Calculated properties

Task: estimate the transition-state theory on optB88-vdW//r2SCAN+rVV10 result for the reaction O-H* + Hf(NMe2)4 → O-Hf(NMe2)3* + HNMe2 (Hf(NMe2)4 = tetrakis(dimethylamido)hafnium) at a full inhibitor layer of butylphosphonic acid (bound by BuPO3H2 + OH* → PC4H10O3* + H2O; 0.7 per nm²) on model SiOCH: methylated a-SiO<sub>2</sub>, 2.8 Si-CH<sub>3</sub> nm⁻², 1.4 OH nm⁻² (1.45 nm² supercell, gas pressure 10 Pa) (remark: not checked against measurements; from a constrained structure, not a true saddle; one patch of a glass that a learned potential made; the slab may have a lower form; the top may be a constrained point on the way into the layer; with estimated vibrations).
Answer: decadic logarithm of the rate coefficient in s⁻¹ for reaction out of the adsorbed state at 250 °C 5.3